Calculations on F on O's site in Na2Ca3Si6O16 (P-1) (site 2i at 0.12 0.74 0.86, in the growth that favours it most) with r²SCAN with HSE06 band edges yield a formation energy with Fermi level in mid gap of 0.43 eV.
With r²SCAN, we obtain for the (10-10) face of Pt₂Al₃ (P-3m1) (half a plane of Al termination above PtAl) a tensile surface stress averaged over directions of 0.7 N/m.
With r²SCAN, we obtain for the (120) face of ZrMo₂O₈ (Pmn2₁) (O termination above O, O (out of MoO), half a plane of O, MoO, Mo (out of MoO), Zr and O, from the bulk band edges) an electron affinity of 5.51 eV.
Calculations on the (101) face of C₆H₃Li₂N₃O₇ (P2₁) (O termination above Li and OH, from the bulk band edges) with r²SCAN+rVV10 yield an ionization energy of 6.92 eV.